{"compound": "Hf2SnGeO8", "space_group": "C222", "method": "vdW-DF", "energy of mixing from HfSnO4 and HfGeO4 in the I-4m2 structure [meV/atom]": 6.392}